Simulation summary

compound	case	method	remark	Marcus activation energy for hole capture by the defect in charge state -4 [eV]
m-hafnia	As substituting for Hf, overall spin moment 0 μB when the defect charge is -3, 1 μB when it is -4	HISS	one charge is never the lowest (negative U); the same atoms are lower as another defect; a lower electronic state was found; it has rearranged away from the named sites; other motions may carry the capture; one vibration describes it poorly; the carrier changes its orbital on the way; the host also self-traps holes; from an extrapolated curve; such barriers missed their lab check, and real ones can be far lower	0.55